DFT results

compound  space group  system  theory  computed direct gap Eg,dir [eV]  measured
Sb2 Se1 Te2  -  2D sheet  GLLB-SC  1.476  -
Na3As-type Li₃P  -  -  PBEsol  2.050  -
Ge3 Si5  #215  -  B3LYP  1.711  -
GaInAs2  P3m1  on the lattice of GaInP2  PBEsol  0.187  Ga0.5In0.5As (alloy, F-43m): band gap 0.72 eV (polycrystal, 300 K, direct, n = 5e16 to 2.5e18 cm-3, photoconductivity)